Calculations on the initial uptake of tricarbonyl(1,3-cyclohexadiene)ruthenium after the inhibitor acetylacetone (enol) (100 Pa; a layer with a one-molecule gap in each cell wherever it stays) on bare Ru(0001) versus amorphous SiO2 with 4.1 OH per nm² (precursor at 10 Pa) with transition-state theory on rev-vdW-DF2//r2SCAN+rVV10 (no better than guessing on published processes) (remark: this method missed its lab check on sticking probabilities; first steps on ideal surfaces, not a film's selectivity; one patch of a glass that a learned potential made; the limits are for a further step that takes 1 s or no time; the slab has a lower form; this approach missed its lab check on selectivity; uptake on Ru(0001) may be too high; uptake on SiO2 may be too low) yield a lower bound on the orders of magnitude by which uptake is faster on Ru(0001) than on SiO₂ at 150 °C of 5.1, a lower bound on the orders of magnitude by which uptake is faster on Ru(0001) than on SiO₂ at 250 °C of 5.2, a lower bound on the orders of magnitude by which uptake is faster on Ru(0001) than on SiO₂ at 350 °C of 5.3, an upper limit of log10(R_Ru(0001)/R_SiO₂) for uptake at 150 °C of 14.5, an upper limit of log10(R_Ru(0001)/R_SiO₂) for uptake at 250 °C of 14.6 and an upper limit of log10(R_Ru(0001)/R_SiO₂) for uptake at 350 °C of 12.9.